Calculated properties

r2SCAN+rVV10 gives As$_{12}$BaRh$_{4}$ (space group Im$\bar{3}$, #204) a density ρ of 7.57 g/cm³, a ΔE vs. competing phases of 24 meV per atom, a cohesion energy of 4.25 eV atom⁻¹ and a Fermi-level density of states of 0.44 per eV per atom. r2SCAN meta-GGA predicts that Al$_{3}$Fe (space group P4$_{2}$/mnm, #136) has a density ρ of 3.74 g/cm³, a ΔE vs. competing phases of 19 meV per atom and a cohesion energy of 4.07 eV atom⁻¹. In experiments on Al3Fe (C2/m), the density is 3.896 g/cm³. r2SCAN meta-GGA predicts that Na$_{2}$Te$_{3}$Zr (space group C2/m, #12) has a density ρ of 4.78 g/cm³, a ΔE vs. competing phases of -46 meV per atom and a cohesion energy of 3.58 eV atom⁻¹. r2SCAN+U gives Ba3Mo2O9 (space group R-3c) a density ρ of 6.01 g/cm³ and a ΔE vs. competing phases of 7 meV per atom. r2SCAN meta-GGA gives Nd$_{3}$Te$_{2}$ (space group Pnma, #62) a density ρ of 7.17 g/cm³, a ΔE vs. competing phases of -13 meV per atom and a Fermi-level density of states of 0.51 per eV per atom. r2SCAN meta-GGA predicts that Fe$_{31}$Si (space group Fm$\bar{3}$m, #225) has a density ρ of 7.84 g/cm³, a ΔE vs. competing phases of 0 meV per atom, a cohesion energy of 4.70 eV atom⁻¹ and a Fermi-level density of states of 0.65 per eV per atom. r2SCAN+rVV10 predicts that Ga2O3 (space group Cc) has a density ρ of 4.60 g/cm³, a ΔE vs. competing phases of 195 meV per atom and a cohesion energy of 4.87 eV atom⁻¹. When Ga2O3 (C2/m) is measured, the cohesive energy is 4.94 eV per atom (heats of formation). When Ga2O3 (corundum, R-3c) is measured, the density is 6.44 g/cm³ (calculated from unit cell). r2SCAN meta-GGA predicts that AuCsSe$_{2}$ (space group P4/mbm, #127) has a density ρ of 6.15 g/cm³, a ΔE vs. competing phases of -26 meV per atom and a cohesion energy of 3.02 eV atom⁻¹. r2SCAN meta-GGA predicts that NiSb$_{2}$Zn (space group P$\bar{3}$m1, #164) has a density ρ of 7.76 g/cm³, a ΔE vs. competing phases of 67 meV per atom, a cohesion energy of 2.93 eV atom⁻¹ and a Fermi-level density of states of 0.38 per eV per atom. r2SCAN meta-GGA predicts that B3 AlP has a density ρ of 2.35 g/cm³ and a ΔE vs. competing phases of -598 meV per atom. In the lab, it shows a density of 2.4 g/cm³ (cubic, 300 K). r2SCAN meta-GGA predicts that B1 HoTe has a density ρ of 8.53 g/cm³, a ΔE vs. competing phases of 41 meV per atom and a Fermi-level density of states of 0.54 per eV per atom. r2SCAN+rVV10 predicts that Ga4Se3 (space group Pnnm) has a density ρ of 5.41 g/cm³, a ΔE vs. competing phases of 99 meV per atom and a cohesion energy of 3.37 eV atom⁻¹.